Calculations on Si on Ga's site in InGaZnO4 (P2/m) (Ga and Zn ordered in rows, charge +1, atom: O with 1 Si at 1.67 Å, 1 Ga at 2.00 Å and 1 Zn at 2.10 Å, 1.7 Å from the defect) with HSE06 ΔSCF on r2SCAN geometries (remark: such values missed their lab check) yield an O 1s BE shift referenced to the same crystallographic site in the pristine host of 1.07 eV and an O 1s binding energy minus its site-averaged value in the defect-free lattice of 1.34 eV.